First-principles data

Within r2SCAN, a neutral O vacancy in BiTi3O6 (P-1) is found to have a vacancy-induced change in total magnetic moment of 0.00 μ_B.